{"compound": "Na2LiRhCl6", "space_group": "R3, rhombohedral", "system": "-0.8% [0001] uniaxial strain", "method": "DFT-PBEsol", "energy relative to the unstrained cell [meV/atom]": 0.091, "uniaxial stress, positive in tension [GPa]": -0.150}